Task: estimate the r2SCAN meta-GGA result for the (110) surface of wurtzite-stannite Cu2ZnGeS4 [Pmn21].
Answer: surface energy γ 0.34 J m⁻²

Q: What does r2SCAN meta-GGA give for CoNi2Ga4 [I4/mmm]?
A: The net magnetization is 0.17 μB/atom.